Computed values

RPBE//r2SCAN+rVV10 gives the reaction Ru(tmm)(CO)3 → C7H5O3Ru* + H* (by C-H scission; Ru(tmm)(CO)3 = tricarbonyl(trimethylenemethane)ruthenium) on pristine Cu(100) (1.01 nm² supercell) (remark: r2SCAN+rVV10 missed its lab check on barriers) a transition-state energy (relative to the separated reactants) of 2.41 eV.

HSE06-D3(BJ)//r2SCAN+rVV10 predicts that tris(tert-butoxy)(hydroxy)silane adsorbed on a full inhibitor layer of (dimethylamino)trimethylsilane (bound by SiMe3(NMe2) + H* → SiC3H9* + C2H7N; 0.7 per nm²) on methylated a-SiO<sub>2</sub> slab modeling SiOCH, bearing 2.8 Si-CH<sub>3</sub> groups and 1.4 OH groups per nm² (1.45 nm² supercell) (remark: not checked against measurements; one patch of a glass that a learned potential made; the slab may have a lower form) has a molecular adsorption energy (negative if bound) of -1.00 eV.